Calculated properties

rev-vdW-DF2 predicts that SiCl2N(C(CH3)(NCH3))(CH3) adsorbed at the δ-Ni2Si(100) facet terminated by nickel atoms (cell edges ordered b < a < c) has an adsorbate N–Si bond length of 1.78 Å and a max. Si-Cl bond length (adsorbate) of 2.24 Å. r²SCAN-D4//ωB97X-D3(BJ) predicts that the gas-phase dissociative ionization e⁻ + Hf(NMe2)2(OMe) → Hf(NMe2)2⁺ + OCH3 + 2 e⁻ (remark: not checked against measurements) has a thermodynamic threshold energy at 0 K of 10.58 eV. r2SCAN predicts that P_O at the (11-20) prismatic stacking fault in ZnO (No. 186) (displacement vector 1/2[1-101], charge state -1) (remark: not checked against measurements) has a ΔE_seg (site adjacent to the fault plane, nearest position, negative = segregation favored) of -0.255 eV. PBE0-D3(BJ) on r²SCAN+rVV10 geometries predicts that the reaction P=O + NH3 → P(NH2)-OH of one molecule with one P=O bond in phosphosilicate glass (P/Si molar ratio 0.125, simulated as Si32P4O74) (for a typical P=O bond of 1.46 Å, d(P–O) = 1.46, 1.55, 1.57, 1.57 Å at the attacked P, doubly bonded O coordinated to 1 P) (remark: not checked against measurements; the glass is a bond-switching model; other bonds change too) has a ΔE(free molecule + empty glass → pre-reaction complex) of -0.59 eV. PBE0-D3(BJ) predicts that the gas-phase reaction Zr(NiPr2)(OMe)3 → Zr(NHiPr)(OMe)3 + propene (remark: not checked against measurements) has a one-step activation enthalpy at 298 K of 266.2 kJ/mol and an entropy change from reactants to transition state at 298 K and 1 bar, one step of -18 J/(mol K). ωB97X-D3(BJ) gives gaseous StBu⁺ (singlet, rearranged, cation of: tert-butanethiyl radical) a zero-point energy correction of 3.298 eV. HSE06 predicts that ordinary Ga–O bond in the vicinity of the interface of amorphous HfO2 on amorphous InGa3Zn2O8 (2.2 Å into the amorphous InGa3Zn2O8 from interface 1, total charge 0, reaction: Ga-O + H2 → Ga-H + H-O) (remark: one path at one site in one model; the bonds that change differ from those named; not checked against measurements) has an ETS − EIS of 1.32 eV, an ETS − EFS of 1.50 eV and an EFS − EIS of -0.18 eV. PBE0-D3(BJ) gives the gas-phase reaction AsH2(tBu) + H2O → AsH(tBu)(OH) + H2 (remark: not checked against measurements; the barrier from the reactants' complex may be much higher) a Δ‡H (one step, 298 K, from separated reactants) of 214.6 kJ/mol and a ΔS‡ (298 K, 1 bar), one step, relative to separated reactants of -152 J/(mol K).